Computed values

r2SCAN+U run on tetragonal La3Cu2AmO8 (space group P4mm) finished: states at the Fermi level per eV per atom of its element (La 5d) = 0.008, states at the Fermi level per eV per atom of its element (La 4f) = 0.007, states at the Fermi level per eV per atom of its element (Cu 3d) = 0.28, states at the Fermi level per eV per atom of its element (Am 6d) = 0.016, states at the Fermi level per eV per atom of its element (Am 5f) = 2.97, states at the Fermi level per eV per atom of its element (O 2p) = 0.087
DFT (r2SCAN) run on tetragonal MgHfCu2 (space group P4/mmm) finished: mean interband ε2 from 800 to 2500 nm = 25